Simulation summary

HSE06 predicts that rhombohedral NaLa6FeI12 (space group R-3) has an electronic contribution to the dielectric constant of 5.02, a refractive index (RI) of 2.24, a birefringence Δn of 0.069, a below-gap reflectance of 0.147 and an electronic polarizability of 112 Å³ per formula unit.
r2SCAN and r2SCAN+rVV10 gives monoclinic Mg3Te2Se (space group Cc) an electronic contribution to the dielectric constant of 4.79, an ionic dielectric constant of 2.34, a refractive index (RI) of 2.19, a birefringence Δn of 0.002, a below-gap reflectance of 0.139 and an electronic polarizability of 24.6 Å³ per formula unit.
r2SCAN and HSE06 gives trigonal AgMgRuF6 (space group P-31c) an electronic contribution to the dielectric constant of 2.40, an ionic dielectric constant of 2.77, a refractive index (RI) of 1.55, a birefringence Δn of 0.042, a below-gap reflectance of 0.047 and an electronic polarizability of 9.61 Å³ per formula unit.
r2SCAN predicts that orthorhombic BaSr2TiO5 (space group Immm) has an electronic contribution to the dielectric constant of 4.30, an ionic dielectric constant of 43.4, a refractive index (RI) of 2.07, a birefringence Δn of 0.075, a below-gap reflectance of 0.122 and an electronic polarizability of 17.0 Å³ per formula unit.
r2SCAN+U and HSE06 predicts that rhombohedral MnZr4(PO4)6 (space group R-3) has an electronic contribution to the dielectric constant of 2.81, an ionic dielectric constant of 6.25, a refractive index (RI) of 1.68, a birefringence Δn of 0.010, a below-gap reflectance of 0.064 and an electronic polarizability of 44.8 Å³ per formula unit.
HSE06 gives monoclinic Eu2GeS4 (space group P21) an electronic contribution to the dielectric constant of 5.13, a refractive index (RI) of 2.26, a birefringence Δn of 0.042, a below-gap reflectance of 0.150 and an electronic polarizability of 23.8 Å³ per formula unit.
r2SCAN and r2SCAN+rVV10 gives monoclinic AlAsSe3 (space group C2/m) an electronic contribution to the dielectric constant of 6.41, an ionic dielectric constant of 2.32, a refractive index (RI) of 2.53, a birefringence Δn of 0.554, a below-gap reflectance of 0.188 and an electronic polarizability of 20.3 Å³ per formula unit.
HSE06 predicts that monoclinic BaScF5 (space group C2/c) has an electronic contribution to the dielectric constant of 2.48, a refractive index (RI) of 1.57, a birefringence Δn of 0.017, a below-gap reflectance of 0.050 and an electronic polarizability of 7.51 Å³ per formula unit.